First-principles data

bixbyite yttrium(III) oxide, gold interstitial | r²SCAN (remark: the guest may have taken a host atom's site; this charge state isn't settled) | Bader charge of the Au atom (defect charge -2) -0.74 e